Computed values

- SiC (space group P6_3mc), Cr dopant on the Si sublattice at the C core of the 30° Shockley partial on the basal plane, 4H polytype, Burgers vector 1/3⟨1-100⟩, line along ⟨11-20⟩, glide plane (0001), core structure: glide set, with its core atoms paired along the line, one defect per 12.3 Å of line: r²SCAN (remark: this method missed its lab check in Si) E_b to the dislocation (E_b > 0 attractive), E_F − E_VBM = 0.44 eV 0.49 eV, E_b to the dislocation (E_b > 0 attractive), E_F − E_VBM = 1.85 eV 0.95 eV
- Si (space group Fd-3m), cadmium replacing silicon at the Shockley partial of 90° character, Burgers vector 1/6⟨112⟩, line along ⟨110⟩, glide plane (111), core structure: glide set, with the double-period reconstruction, one defect per 15.4 Å of line: r²SCAN (remark: this method missed its lab check) E_b to the dislocation (E_b > 0 attractive), E_F − E_VBM = 0.07 eV 1.15 eV, E_b to the dislocation (E_b > 0 attractive), E_F − E_VBM = 0.59 eV 0.94 eV